First-principles data

According to r²SCAN, tetragonal Cr₈Ir in #139 (uniaxial ε_[001] = +3%, ε_⊥ = 0) has a density of states within about 0.2 eV of the Fermi level of 0.958 states/eV per atom and a uniaxial stress, positive in tension of 14.13 GPa.
At the LDA level, CuAgIrBr6 in R3 (-2.4% biaxial strain in the (0001) plane) shows a density of states within about 0.2 eV of the Fermi level of 1.009 states/eV per atom.